## triclinic SrCuZn(PO4)2 (space group P-1)
r2SCAN results
n-type DOS effective mass: 18 m₀
effective density of states at the conduction band edge at room temperature: 1.9e+21 cm⁻³
E(next same-spin CB) − E(lowest CB): 2.49 eV
m_h*: 8.3 m₀
hole DOS effective mass: 11 m₀
effective valence band density of states (300 K): 8.6e+20 cm⁻³

## CsTlHgS2 (space group P2/c)
r²SCAN+rVV10 results
n-type DOS effective mass: 0.39 m₀
effective density of states at the conduction band edge at room temperature: 6e+18 cm⁻³
ΔE to next CB: 0.21 eV
m_h*: 2.2 m₀
hole DOS effective mass: 2.5 m₀
effective valence band density of states (300 K): 1e+20 cm⁻³

## monoclinic SrGaUO5 (space group C2/c)
r²SCAN+U results
n-type DOS effective mass: 6.4 m₀
effective density of states at the conduction band edge at room temperature: 4.1e+20 cm⁻³
E(next same-spin CB) − E(lowest CB): 0.05 eV
hole DOS effective mass: 41 m₀
effective valence band density of states (300 K): 6.6e+21 cm⁻³
ΔE to next VB (same spin): 1.23 eV

## orthorhombic Ca3AsN
r2SCAN results
n-type DOS effective mass: 0.57 m₀
effective density of states at the conduction band edge at room temperature: 1.1e+19 cm⁻³
ΔE to next CB: 0.00 eV
m_h*: 0.53 m₀
hole DOS effective mass: 0.62 m₀
effective valence band density of states (300 K): 1.2e+19 cm⁻³

## monoclinic C8H16Br2CuN8O2 (space group P21/c)
r²SCAN+rVV10 results
n-type DOS effective mass: 16 m₀
effective density of states at the conduction band edge at room temperature: 1.6e+21 cm⁻³
E(next same-spin CB) − E(lowest CB): 0.00 eV
absolute energy difference between the majority- and minority-spin conduction band edges: 2.02 eV
m_h*: 8.6 m₀
hole DOS effective mass: 3.3 m₀

## monoclinic Co3NbO8 (space group Cc)
r²SCAN+U results
n-type DOS effective mass: 8.4 m₀
effective density of states at the conduction band edge at room temperature: 6.1e+20 cm⁻³
E(next same-spin CB) − E(lowest CB): 0.08 eV
m_h*: 4.8 m₀
hole DOS effective mass: 6.8 m₀
effective valence band density of states (300 K): 4.4e+20 cm⁻³

## tetragonal Cs2MgSnS4 (space group I-4)
r²SCAN+rVV10 results
n-type DOS effective mass: 0.53 m₀
effective density of states at the conduction band edge at room temperature: 9.6e+18 cm⁻³
ΔE to next CB: 1.21 eV
m_h*: 3.0 m₀
hole DOS effective mass: 5.2 m₀
effective valence band density of states (300 K): 3e+20 cm⁻³

## orthorhombic MgCrBO4 (space group Pnma)
r²SCAN+U results
n-type DOS effective mass: 8.6 m₀
effective density of states at the conduction band edge at room temperature: 6.4e+20 cm⁻³
E(next same-spin CB) − E(lowest CB): 0.00 eV
m_h*: 3.5 m₀
hole DOS effective mass: 4.2 m₀
effective valence band density of states (300 K): 2.2e+20 cm⁻³